Formula; Symmetry; Case; Method; Total energy per atom referenced to zero strain [meV atom⁻¹]; Half-trace of the in-plane stress tensor (compression negative) [GPa]
Mg2Si; Fm-3m; +1.5% biaxial strain in the (110) plane; rSCAN; 4.041; 1.997